| Formula | System | Method | Remark | Result |
|---|---|---|---|---|
| bare Ru(0001) slab | reaction Ir(acac)3 → Ir(acac)2* + acac* (Ir(acac)3 = tris(acetylacetonato)iridium), 1.57 nm² periodic slab, gas held at 10 Pa | transition-state theory on rev-vdW-DF2//r2SCAN+rVV10 | this method missed its lab check on sticking probabilities; crowded by its periodic images; the adsorbed molecule has a nearly broken bond; with estimated vibrations | log10 of the rate constant of the reaction from the adsorbed state in s⁻¹ (250 °C) 0.9 |
| bare TiN(100) | dicarbonyl(cyclopentadienyl)(ethyl)ruthenium adsorbed on a full inhibitor layer of acetylacetone (enol) (bound by Hacac → C5H7O2* + ½ H2; 3.4 per nm²), 1.78 nm² cell, gas at 10 Pa | transition-state theory on optB88-vdW//r2SCAN+rVV10 | not checked against measurements; its electronic state is in doubt; with estimated vibrations | log10 of the equilibrium fractional coverage by the intact molecule, ignoring reactions (250 °C) -8.5 |
| methylated amorphous SiO2 (a model of SiOCH), with 2.8 Si-CH3 and 1.4 OH per nm² | reaction O-[C3H9Si]* + Co(iPr-amd)2 → O-Co(iPr-amd)* + [C3H9Si]iPr-amd (Co(iPr-amd)2 = bis(N,N'-diisopropylacetamidinato)cobalt) at a full inhibitor layer of (dimethylamino)trimethylsilane (bound by SiMe3(NMe2) + H* → SiC3H9* + C2H7N; 0.7 per nm²), 1.45 nm² cell, gas at 10 Pa | transition-state theory on rev-vdW-DF2//r2SCAN+rVV10 | not checked against measurements; one patch of a glass that a learned potential made; the slab may have a lower form; with estimated vibrations | log10 of the rate constant of the reaction from the adsorbed state in s⁻¹ (250 °C) -11.7 |
| bare W(110) | reaction ZrCp(NMe2)3 → Zr(C5H5)(NMe2)2* + NMe2* (ZrCp(NMe2)3 = (cyclopentadienyl)tris(dimethylamido)zirconium) at a full inhibitor layer of (dimethylamino)trimethylsilane (bound by SiMe3(NMe2) → SiC5H14N* + ½ H2; 2.0 per nm²), 1.48 nm² cell | rev-vdW-DF2//r2SCAN+rVV10 | not checked against measurements; a product has no bond to the surface, and might desorb; the inhibitors move aside, over an unknown barrier | reaction energy (from the separated reactants to the adsorbed products) 0.72 eV |
| amorphous HfO$_{2}$ with 6.7 × 10¹⁴ F atoms/cm² | reaction Hf(MeCp)2Me(OMe) → Hf(MeCp)2(OMe)* + Me* (Hf(MeCp)2Me(OMe) = methoxo(methyl)bis(methylcyclopentadienyl)hafnium), 1.19 nm² periodic slab, gas held at 10 Pa | transition-state theory on r2SCAN+rVV10 | this method missed its lab check on sticking probabilities; a lower path may exist; crowded by its periodic images; one patch of a glass that a learned potential made; the slab has a lower form | log10 of the prefactor of the reaction from the adsorbed state in s⁻¹ (250 °C) 14.2; log10 of the rate constant of the reaction from the adsorbed state in s⁻¹ (250 °C) 4.5 |
| bare Cu(111) | reaction HfCl4 → HfCl3* + Cl* at a full inhibitor layer of phenylphosphonic acid (bound by PhPO3H2 → PC6H6O3* + ½ H2; 4.7 per nm²), less one molecule per cell,, 1.48 nm² cell | rev-vdW-DF2//r2SCAN+rVV10 | not checked against measurements; the inhibitors move aside, over an unknown barrier; the top may be a constrained point on the way into the layer | transition-state energy (relative to the separated reactants) -0.06 eV; shift of the transition-state energy by the inhibitor (inhibited less uninhibited surface, each at its best site) 0.58 eV |